First-principles data

According to r²SCAN, Ge2 N2 Sr1 (P-3m1, trigonal) has a theoretical Eg^dir of 1.41 eV.
According to HSE, Au3 I7 Mo3 Se7 (R3, rhombohedral) has a theoretical Eg^dir of 2.78 eV.
According to HSE, F4 Rb1 Sc1 (P4/mbm, tetragonal) has a theoretical Eg^dir of 8.72 eV.
At the HSE level, Ge1 Li2 Mg2 O5 (P21, monoclinic) shows a theoretical Eg^dir of 5.39 eV.